Computed values

[r²SCAN+rVV10] hydroxylated (-111) face of monoclinic-phase HfO2 bearing 2.3 terminal and 2.3 bridging OH groups per square nanometer, N atom (bonded to 2 C and Mo, and to Hf of the surface; one of 2 alike) of intact adsorbed Mo(NtBu)2(NMe2)2, surface coverage 0.57 nm⁻²: d_min(N–C) = 1.46 Å, longest N-C bond distance = 1.47 Å, bond length d(N-Mo) = 2.13 Å, N(adsorbate)-Hf(surface) bond distance = 2.48 Å, perpendicular height above the outermost heavy atom of the adsorbate-free substrate = 0.7 Å